DFT results

1. diamond cubic Si (Fd-3m), Se on Si's site next to interstitial O, charge +2, Cs symmetry, local vibrational mode: the 2nd highest of 2, mostly of atoms other than the defect's O: r2SCAN meta-GGA harmonic wavenumber 638 cm-1, harmonic wavenumber (64-site cell, one k-point) 648 cm-1, harmonic wavenumber (¹⁸O in place of ¹⁶O at the defect's O) 635 cm-1
2. zinc blende Ga$_{0.75}$Sc$_{0.25}$N doped with 4.17% In on the cation sites, cell and ions relaxed to zero stress, single Ga$_{34}$Sc$_{12}$In$_2$N$_{48}$ SQS cell: DFT (PBEsol) (remark: not checked against measurements) lattice constant a 4.605 Å
3. gas-phase dissociative ionization e⁻ + BMe(OMe)2 → BMe(OMe) + OCH3⁺ (rearranged) + 2 e⁻: PBE0-D3(BJ)//ωB97X-D3(BJ) (remark: not checked against measurements) thermochemical threshold energy at 0 K 12.84 eV
4. Al(Me-amd)I2(a) → AlI$_2$(a) + Me-amd(a) over Al$_3$Sc(111) with Al/Sc termination, Me-amd: N,N'-dimethylacetamidinate: optB88-vdW//rev-vdW-DF2 (remark: this method puts whole depositions too far uphill; an adsorbate has partly split) reaction energy (each species adsorbed separately) 0.21 eV